DFT results

* amorphous In-Zn oxide (In:Zn = 1:5), O atom (neighbours Zn at 1.94 Å (which has 4 O), Zn at 1.99 Å (4 O), Zn at 2.10 Å (5 O), In at 2.15 Å (6 O); 3.1 Å from the defect) at an O vacancy (charge +2; the missing O was bonded to 4 Zn; nearest metals Zn at 2.2 Å, Zn at 2.2 Å, Zn at 2.3 Å, Zn at 2.6 Å and In at 2.9 Å): r²SCAN with half a core hole (remark: such values missed their lab check; a learned potential made the glass) E_onset(with defect) − E_onset(without defect) for the same atom's O K-edge absorption -0.33 eV, O K-edge absorption centroid shift relative to the same atom without the defect -0.03 eV
* amorphous In-Ga-Zn oxide (In:Ga:Zn = 3:2:1), O atom (of a hydroxyl; neighbours Zn at 1.97 Å (which has 5 O), Zn at 2.16 Å (4 O), In at 2.22 Å (6 O); H at 0.984 Å; 0.98 Å from the defect) at interstitial H (charge +1; as a hydroxyl; nearest metals Zn at 2.4 Å, In at 2.5 Å, Zn at 2.5 Å, Ga at 2.6 Å and Zn at 2.7 Å): LAK with a full core hole on r²SCAN geometries (remark: such values missed their lab check; a learned potential made the glass) E_onset(with defect) − E_onset(without defect) for the same atom's O K-edge absorption 2.29 eV, O K-edge absorption centroid shift relative to the same atom without the defect 0.94 eV
* amorphous Ga2O3, O atom (neighbours Ga at 1.79 Å (which has 4 O), Ga at 1.88 Å (5 O), Ga at 1.99 Å (5 O); 1.44 Å from the defect) at an O vacancy (charge +2; the missing O was bonded to 3 Ga; nearest metals Ga at 1.6 Å, Ga at 2.1 Å, Ga at 2.2 Å, Ga at 3.1 Å and Ga at 3.3 Å): LAK with a full core hole on r²SCAN geometries (remark: such values missed their lab check; a learned potential made the glass; includes a lasting rearrangement of the glass) E_onset(with defect) − E_onset(without defect) for the same atom's O K-edge absorption 0.75 eV, O K-edge absorption centroid shift relative to the same atom without the defect -0.31 eV
* amorphous oxide of Ga and Zn in the atomic ratio 1:1, O atom (neighbours Ga at 1.81 Å (which has 4 O), Zn at 1.87 Å (3 O), Zn at 1.93 Å (4 O); 3.08 Å from the defect) at an O vacancy (charge +2; the missing O was bonded to 3 Ga; nearest metals Ga at 1.8 Å, Ga at 2.2 Å, Ga at 2.5 Å, Zn at 2.9 Å and Zn at 3.8 Å): r²SCAN with half a core hole (remark: such values missed their lab check; a learned potential made the glass; includes a lasting rearrangement of the glass) E_onset(with defect) − E_onset(without defect) for the same atom's O K-edge absorption -0.10 eV, O K-edge absorption centroid shift relative to the same atom without the defect 0.09 eV
* amorphous oxide of In and Zn in the atomic ratio 1:1, O atom (neighbours In at 2.05 Å (which has 4 O), In at 2.06 Å (5 O), In at 2.15 Å (6 O); 3.3 Å from the defect) at an O vacancy (charge +2; the missing O was bonded to 4 In; nearest metals In at 2.3 Å, In at 2.5 Å, In at 2.7 Å, In at 2.8 Å and Zn at 3.1 Å): r²SCAN with a full core hole (remark: such values missed their lab check; a learned potential made the glass; includes a lasting rearrangement of the glass) E_onset(with defect) − E_onset(without defect) for the same atom's O K-edge absorption -0.28 eV, O K-edge absorption centroid shift relative to the same atom without the defect 0.27 eV
* amorphous InGaZnO4 cooled from the melt at 270 K/ps, O atom (neighbours Zn at 2.09 Å (which has 4 O), In at 2.11 Å (5 O), In at 2.19 Å (6 O), In at 2.22 Å (5 O); 2.65 Å from the defect) at an O vacancy (charge 0; the missing O was bonded to 2 In and 1 Ga; nearest metals Ga at 1.7 Å, In at 2.0 Å, In at 2.5 Å, Zn at 2.9 Å and In at 3.0 Å): LAK with a full core hole on r²SCAN geometries (remark: such values missed their lab check; a learned potential made the glass) E_onset(with defect) − E_onset(without defect) for the same atom's O K-edge absorption -0.53 eV, O K-edge absorption centroid shift relative to the same atom without the defect -0.23 eV
* amorphous oxide of In and Zn in the atomic ratio 5:1, O atom (neighbours In at 2.15 Å (which has 5 O), In at 2.19 Å (5 O), In at 2.23 Å (5 O), In at 2.62 Å (5 O); 1.94 Å from the defect) at an O vacancy (charge 0; the missing O was bonded to 4 In; nearest metals In at 2.0 Å, In at 2.1 Å, In at 2.3 Å, In at 2.4 Å and In at 3.5 Å): r²SCAN with a full core hole (remark: such values missed their lab check; a learned potential made the glass; it may ionize in a larger cell) E_onset(with defect) − E_onset(without defect) for the same atom's O K-edge absorption -0.23 eV, O K-edge absorption centroid shift relative to the same atom without the defect -0.49 eV
* amorphous In-Zn oxide (In:Zn = 1:2), O atom (neighbours Zn at 1.83 Å (which has 3 O), Zn at 2.07 Å (4 O), Zn at 2.08 Å (4 O), Zn at 2.09 Å (4 O); 2.38 Å from the defect) at an O vacancy (charge +2; the missing O was bonded to 1 In and 3 Zn; nearest metals Zn at 2.1 Å, Zn at 2.3 Å, In at 2.6 Å, Zn at 2.9 Å and Zn at 2.9 Å): LAK with a full core hole on r²SCAN geometries (remark: such values missed their lab check; a learned potential made the glass) E_onset(with defect) − E_onset(without defect) for the same atom's O K-edge absorption -0.66 eV, O K-edge absorption centroid shift relative to the same atom without the defect -0.52 eV
* amorphous Ga-Zn oxide (Ga:Zn = 5:1), O atom (of a hydroxyl; neighbours Ga at 1.82 Å (which has 4 O), Ga at 1.97 Å (6 O); H at 0.979 Å; 0.98 Å from the defect) at interstitial H (charge +1; as a hydroxyl; nearest metals Ga at 2.3 Å, Ga at 2.4 Å, Ga at 2.5 Å, Ga at 2.5 Å and Ga at 3.1 Å): r²SCAN with a full core hole (remark: such values missed their lab check; a learned potential made the glass) E_onset(with defect) − E_onset(without defect) for the same atom's O K-edge absorption 1.87 eV, O K-edge absorption centroid shift relative to the same atom without the defect 0.86 eV
* amorphous oxide of In and Ga in the atomic ratio 1:5, O atom (neighbours Ga at 1.75 Å (which has 4 O), Ga at 1.76 Å (4 O); 1.56 Å from the defect) at an O vacancy (charge +2; the missing O was bonded to 2 Ga; nearest metals Ga at 2.7 Å, Ga at 2.7 Å, Ga at 2.9 Å, Ga at 2.9 Å and Ga at 3.4 Å): LAK with a full core hole on r²SCAN geometries (remark: such values missed their lab check; a learned potential made the glass; includes a lasting rearrangement of the glass) E_onset(with defect) − E_onset(without defect) for the same atom's O K-edge absorption -1.43 eV, O K-edge absorption centroid shift relative to the same atom without the defect -0.34 eV